ScCuAgAl3 [P63/mmc] | LDA (remark: doubtful: it includes the strain energy of another functional's geometry) | ΔH_mix relative to ScCu2Al3 (P6/mmm) and ScAg2Al3 (P6/mmm): 23.29 meV/atom